Calculated properties

amorphous InGaZnO₄ (a-InGaZnO₄), Ga atom (bonded to 4 O; 2.75 Å from the defect) at interstitial H (charge -1; as a hydroxyl; nearest metals Ga at 2.4 Å, In at 2.6 Å, Ga at 2.7 Å, Zn at 2.8 Å and In at 3.3 Å) by r²SCAN (remark: not checked against measurements; a learned potential made the glass; it may ionize in a larger cell; metals trap two of the electrons, and in HSE06 such forms are almost never as stable as charge +1; without the cell's charged background, about 0.2 eV higher per unit of positive charge; with the core hole its sign may differ) -> initial-state Ga 1s core-level binding energy shift relative to the Ga average in the defect-free film -0.19 eV, defect-induced initial-state shift in the Ga 1s binding energy of the same atom 0.26 eV
amorphous phase of In-Ga-Zn-O with 1:3:2 cation stoichiometry, Ga atom (bonded to 5 O; 3.17 Å from the defect) at an O vacancy holding one H (charge -1; as H on metal; the missing O was bonded to 3 Ga; nearest metals Ga at 1.6 Å, Ga at 1.8 Å, Ga at 2.1 Å, Ga at 3.4 Å and Ga at 3.6 Å) by r²SCAN (remark: not checked against measurements; a learned potential made the glass; metals trap two of the electrons, and in HSE06 such forms are almost never as stable as charge +1; without the cell's charged background, about 0.2 eV higher per unit of positive charge; with the core hole its sign may differ) -> initial-state Ga 1s core-level binding energy shift relative to the Ga average in the defect-free film -0.05 eV, defect-induced initial-state shift in the Ga 1s binding energy of the same atom -0.01 eV